Computed values

| Compound | Space group | System | Theory | Result |
|---|---|---|---|---|
| GaInO$_{3}$ | Cm, monoclinic | - | AM05 | electron effective mass 0.15 m0 |
| Mo$_{3}$TiCN$_{3}$ | P3m1, trigonal | +1.6% biaxial strain in (0001), no Poisson relaxation | vdW-DF-cx | average DOS within approximately ±0.2 eV of the Fermi level 0.334 states/eV per atom; E$_{strained}$ − E$_{unstrained}$ 12.63 meV/atom; avg. in-plane stress (+ = tension) 12.05 GPa |
| chromium(III) phosphate | - | atomically thin sheet | PBE | theoretical electronic band gap 1.80 eV |
| Sn$_{2}$AuCu$_{3}$Ag$_{2}$ | Pm, monoclinic | - | LDA | mass density 11.23 g/cc; nearest-neighbor distance averaged over all atoms 2.713 Å; length of lattice vector a 4.942 Å; length of lattice vector b 4.447 Å; lattice parameter c 5.657 Å; lattice parameter β (conventional cell) 90.56 deg |